Simulation summary

| Compound | Symmetry | Case | Functional | Volume [Å³ per atom] |
|---|---|---|---|---|
| Cd3Hg3TeS3Se2 | #8 | - | SevenNet-l3i5 (machine-learned potential) | 29.4 |
| Mg6GeO8 | #225 | +1.6% biaxial strain parallel to (001) | r²SCAN | 10.0 |
| MgGeZnSe3 | #156 | under 0.5 GPa | SCAN+rVV10 | 20.2 |
| Pt3Ni4Si | #123 | under 9 GPa | PET-OMat-S (machine-learned potential) | 12.2 |